Compound; Symmetry; Theory; Distance to the next valence band of its spin [eV]
aluminum tin iridium oxide (AlSnIrO6); P-31c, no. 163; r²SCAN; 0.40
Fe2Cu2Y4Sr2O13; C2/c, no. 15; r2SCAN+U; 0.26